Calculated properties

When an O atom (bonded to 1 Ga and 3 Zn; 3.09 Å from the defect) at an O vacancy holding two H (charge 0; as two H on metals; the missing O was bonded to 4 Zn; nearest metals Zn at 2.0 Å, Zn at 2.1 Å, Zn at 2.4 Å, Zn at 2.8 Å and Zn at 2.9 Å) in amorphous Ga-Zn oxide (Ga:Zn = 1:5) is calculated with HSE06 on r2SCAN geometries (remark: such values missed their lab check; a learned potential made the glass; includes a lasting rearrangement of the glass), the C_Q (e²qQ/h) of ¹⁷O is 4.27 MHz.
When an O atom (of a hydroxyl; neighbours Zn at 1.94 Å (which has 5 O), In at 2.13 Å (4 O); H at 0.977 Å; 0.98 Å from the defect) at interstitial H (charge -1; as a hydroxyl; nearest metals Zn at 2.3 Å, Zn at 2.4 Å, Ga at 2.6 Å, In at 2.6 Å and In at 3.0 Å) in non-crystalline In–Ga–Zn oxide with [In]:[Ga]:[Zn] = 1:3:2 is calculated with LAK on r2SCAN geometries (remark: such values missed their lab check; a learned potential made the glass; metals trap two of the electrons, and in HSE06 such forms are almost never as stable as charge +1), the C_Q (e²qQ/h) of ¹⁷O is 5.93 MHz and the quadrupole asymmetry parameter η is 0.79.
When an O atom (bonded to 3 Ga at 1.87 to 1.92 Å) in amorphous gallium-zinc oxide (2:1 Ga:Zn) (defect-free, quenched sample 6) is calculated with LAK on r2SCAN geometries (remark: such values missed their lab check; a learned potential made the glass), the C_Q (e²qQ/h) of ¹⁷O is 6.26 MHz.
We ran LAK on r2SCAN geometries on an O atom (bonded to 1 Ga and 2 Zn at 1.78 to 1.96 Å) in amorphous gallium-zinc oxide (1:1 Ga:Zn) (defect-free, quenched sample 4) (remark: such values missed their lab check; a learned potential made the glass) and found that its C_Q (e²qQ/h) of ¹⁷O is 4.07 MHz.
When an O atom (bonded to 3 In; 3.38 Å from the defect) at interstitial H (charge -1; as a hydroxyl; nearest metals In at 2.1 Å, In at 2.4 Å, In at 2.4 Å, In at 2.7 Å and In at 2.8 Å) in amorphous indium-gallium oxide (2:1 In:Ga) is calculated with LAK on r2SCAN geometries (remark: such values missed their lab check; a learned potential made the glass; the structure isn't a minimum in HSE06; it may ionize in a larger cell; metals trap two of the electrons, and in HSE06 such forms are almost never as stable as charge +1), the C_Q (e²qQ/h) of ¹⁷O is 4.09 MHz.
When an O atom (bonded to 3 In; 3.01 Å from the defect) at interstitial H (charge +1; as a hydroxyl; nearest metals In at 2.6 Å, In at 2.8 Å, In at 2.9 Å, In at 2.9 Å and In at 3.1 Å) in amorphous indium-zinc oxide (5:1 In:Zn) is calculated with LAK on r2SCAN geometries (remark: such values missed their lab check; a learned potential made the glass), the C_Q (e²qQ/h) of ¹⁷O is 5.16 MHz.
We ran LAK on r2SCAN geometries on an O atom (bonded to 3 Ga and 1 Zn; 3.76 Å from the defect) at an O vacancy (charge +2; the missing O was bonded to 2 Ga and 1 Zn; nearest metals Ga at 1.8 Å, Zn at 2.4 Å, Ga at 2.5 Å, Ga at 3.2 Å and Ga at 3.5 Å) in amorphous gallium-zinc oxide (5:1 Ga:Zn) (remark: such values missed their lab check; a learned potential made the glass; the sign means little, as η is near 1) and found that its C_Q (e²qQ/h) of ¹⁷O is 1.82 MHz.
We ran HSE06 on r2SCAN geometries on an O atom (bonded to 1 In, 1 Ga and 1 Zn; 3.35 Å from the defect) at an O vacancy holding two H (charge 0; as two H on metals; the missing O was bonded to 1 In, 1 Ga and 2 Zn; nearest metals Zn at 1.9 Å, Zn at 2.0 Å, In at 2.2 Å, Ga at 2.3 Å and Ga at 3.6 Å) in non-crystalline In–Ga–Zn oxide with [In]:[Ga]:[Zn] = 1:4:1 (remark: such values missed their lab check; a learned potential made the glass; includes a lasting rearrangement of the glass) and found that its C_Q (e²qQ/h) of ¹⁷O is 6.00 MHz.
We ran r²SCAN on an O atom (bonded to 3 Ga; 2.18 Å from the defect) at an O vacancy holding two H (charge +2; as one H on metal and a hydroxyl; the missing O was bonded to 3 Ga; nearest metals Ga at 1.8 Å, Ga at 2.3 Å, Ga at 2.7 Å, Ga at 3.0 Å and Ga at 3.0 Å) in amorphous In-Ga oxide (In:Ga = 1:2) (remark: such values missed their lab check; a learned potential made the glass) and found that its C_Q (e²qQ/h) of ¹⁷O is 4.27 MHz and its quadrupole asymmetry parameter η is 0.29.
We ran LAK on r2SCAN geometries on an O atom (bonded to 1 In, 2 Ga and 1 Zn; 2.84 Å from the defect) at an O vacancy (charge 0; the missing O was bonded to 1 In and 2 Ga; nearest metals Ga at 1.6 Å, In at 1.7 Å, Ga at 2.8 Å, Ga at 3.2 Å and Ga at 3.6 Å) in non-crystalline In–Ga–Zn oxide with [In]:[Ga]:[Zn] = 2:3:1 (remark: such values missed their lab check; a learned potential made the glass; includes a lasting rearrangement of the glass) and found that its C_Q (e²qQ/h) of ¹⁷O is 2.03 MHz.
When an O atom (bonded to 3 Ga at 1.85 to 1.86 Å) in Ga2O3 with an amorphous structure (defect-free, quenched sample 7) is calculated with LAK on r2SCAN geometries (remark: such values missed their lab check; a learned potential made the glass), the C_Q (e²qQ/h) of ¹⁷O is 3.39 MHz.
We ran r²SCAN on an O atom (bonded to 2 In and 1 Ga; 2.63 Å from the defect) at an O vacancy with one H 3.2 Å away (charge -1; as H on metal; the missing O was bonded to 3 In and 1 Ga; the metals nearest to the vacant site are Ga at 1.7 Å, In at 1.8 Å, In at 2.5 Å, Ga at 3.6 Å and Ga at 3.7 Å) in amorphous In-Ga oxide (In:Ga = 1:1) (remark: such values missed their lab check; a learned potential made the glass; metals trap two of the electrons, and in HSE06 such forms are almost never as stable as charge +1) and found that its C_Q (e²qQ/h) of ¹⁷O is 5.54 MHz and its quadrupole asymmetry parameter η is 0.09.
When an O atom (bonded to 2 In and 2 Zn; 3.76 Å from the defect) at interstitial H (charge +1; as a hydroxyl; nearest metals Zn at 2.4 Å, Zn at 2.4 Å, Zn at 2.5 Å, Zn at 2.6 Å and In at 2.6 Å) in amorphous indium-zinc oxide (1:2 In:Zn) is calculated with HSE06 on r2SCAN geometries (remark: such values missed their lab check; a learned potential made the glass), the C_Q (e²qQ/h) of ¹⁷O is 2.75 MHz.
We ran LAK on r2SCAN geometries on an O atom (bonded to 2 In, 1 Ga and 1 Zn; 3.97 Å from the defect) at interstitial H (charge -1; as a hydroxyl; nearest metals Ga at 2.4 Å, In at 2.5 Å, In at 2.8 Å, In at 3.0 Å and In at 3.6 Å) in non-crystalline In–Ga–Zn oxide with [In]:[Ga]:[Zn] = 3:2:1 (remark: such values missed their lab check; a learned potential made the glass; it may ionize in a larger cell; metals trap two of the electrons, and in HSE06 such forms are almost never as stable as charge +1) and found that its C_Q (e²qQ/h) of ¹⁷O is -3.20 MHz.
We ran LAK on r2SCAN geometries on an O atom (bonded to 2 In and 2 Ga; 3.39 Å from the defect) at interstitial H (charge -1; as a hydroxyl; nearest metals Ga at 2.5 Å, Ga at 2.5 Å, Ga at 2.6 Å, Ga at 2.6 Å and Ga at 2.9 Å) in amorphous indium-gallium oxide (1:5 In:Ga) (remark: such values missed their lab check; a learned potential made the glass; metals trap two of the electrons, and in HSE06 such forms are almost never as stable as charge +1; includes a lasting rearrangement of the glass) and found that its C_Q (e²qQ/h) of ¹⁷O is -2.71 MHz.
We ran r²SCAN on an O atom (bonded to 2 In and 2 Zn; 3.16 Å from the defect) at an O vacancy (charge +2; the missing O was bonded to 2 In and 2 Zn; nearest metals In at 2.2 Å, Zn at 2.3 Å, Zn at 2.5 Å, In at 2.7 Å and Zn at 2.9 Å) in amorphous In-Zn oxide (In:Zn = 1:1) (remark: such values missed their lab check; a learned potential made the glass; includes a lasting rearrangement of the glass) and found that its C_Q (e²qQ/h) of ¹⁷O is -2.25 MHz and its quadrupole asymmetry parameter η is 0.51.